Computed values

When RhAl2 (Fm-3m) (elements: metals) is calculated with r2SCAN, the E<sub>form</sub> of the lowest-energy stoichiometric antisite pair is 3.12 eV.
We ran r2SCAN on AsPdTb (Pnma) and found that its E<sub>form</sub> of the lowest-energy stoichiometric antisite pair is 2.90 eV.
When Co<sub>4</sub>Mn<sub>3</sub>Si (I4/mmm) is calculated with r2SCAN, the E<sub>form</sub> of the lowest-energy stoichiometric antisite pair is 0.00 eV.
When Dy3InSe2 (Immm) is calculated with r2SCAN+rVV10, the E<sub>form</sub> of the lowest-energy stoichiometric antisite pair is 5.78 eV.
When Sc6Cu5Ge (Immm) is calculated with r2SCAN, the E<sub>form</sub> of the lowest-energy stoichiometric antisite pair is -0.03 eV.
When Ag<sub>2</sub>CdS<sub>3</sub>SeSi (Cm) is calculated with HSE06, the E<sub>form</sub> of the lowest-energy stoichiometric antisite pair is 0.23 eV.
When AsPrTe (Pnma) is calculated with r2SCAN+rVV10, the E<sub>form</sub> of the lowest-energy stoichiometric antisite pair is 1.08 eV.
When Sc2SiSe (I41/amd) (elements: metals) is calculated with r2SCAN (remark: another defect is cheaper), the E<sub>form</sub> of the lowest-energy stoichiometric antisite pair is 7.33 eV.